Computed values

Task: estimate the harmonic transition-state theory on rev-vdW-DF2 result for CCHCHCHCHC* dissociation to CCHCHCCHC* + H* at the (10$\bar{1}$1) surface of ruthenium (remark: this method missed its lab check on barriers).
Answer: log10(k$_f$/s⁻¹) at 200 °C 11.5, log10(k$_f$/s⁻¹) at 300 °C 11.8, log10(k$_f$/s⁻¹) at 400 °C 12.0 and log10 of the reverse rate constant in s⁻¹ at 300 °C, per site at unit coverages 6.8

Task: estimate the harmonic transition-state theory on rev-vdW-DF2 result for CH$_2$NH* dissociation to CHNH* + H* at the (111) surface of molybdenum (remark: this method missed its lab check on barriers).
Answer: log10(k$_f$/s⁻¹) at 200 °C 8.5, log10(k$_f$/s⁻¹) at 300 °C 9.3, log10(k$_f$/s⁻¹) at 400 °C 9.9, log10 of the reverse rate constant in s⁻¹ at 300 °C, per site at unit coverages 6.9 and log10 of the reactive sticking coefficient at 300 °C 0.0

Task: estimate the harmonic transition-state theory on optB88-vdW//rev-vdW-DF2 result for the reaction CH3CH* → CH2CH* + H* on Rh(111) (remark: the same calculation in rev-vdW-DF2 missed its lab check on barriers).
Answer: log10(k$_f$/s⁻¹) at 200 °C 7.6, log10(k$_f$/s⁻¹) at 300 °C 8.6, log10(k$_f$/s⁻¹) at 400 °C 9.2 and log10 of the reverse rate constant in s⁻¹ at 300 °C, per site at unit coverages 8.0